compound & system & functional & result \\
\hline
the first intermediate in the aqueous cleavage of the Si-P bond of SiF3-PH2 (a cluster model of phosphorus-doped silicon) by HF2⁻ & 3 further explicit waters, etchant at 1 mol/L, associative path; at this point: adduct & B3LYP-D4/C-PCM & Si–P(leaving group) distance 2.259 angstrom \\
first intermediate in the aqueous oxidation of the Si-P bond of SiH2(OH)-PH2 (a cluster model of phosphorus-doped silicon) by H2SO5 & 3 further explicit waters, etchant at 1 mol/L, its parts already together, multistep oxidation; at this point: with the bond whole after the oxidant has split & B3LYP-D4/C-PCM & Si–P(leaving group) distance 2.314 angstrom \\
the first transition state in the aqueous cleavage of the Si-P bond of Si(OH)3-PH2 (a cluster model of phosphorus-doped silicon) by water & 3 further explicit waters, in pure water, associative path; at this point: Si-O forms & B3LYP-D4/C-PCM & Si–P(leaving group) distance 2.256 angstrom; magnitude of the imaginary wavenumber 124 cm-1; forming Si–O bond distance 2.353 angstrom; bond angle between the attacking and departing groups 79 deg \\